AgCu2Sn (space group F-43m), at 16 GPa | r2SCAN+rVV10 | density of states within about 0.2 eV of the Fermi energy: 0.187 states/eV per atom | Fermi-surface average of v_F: 14.01 10⁵ m/s
Ni2GeSi (space group Pmm2), +0.8% uniaxial strain along [100] | DFT (PBE) | calculated bandgap energy: 0.00 eV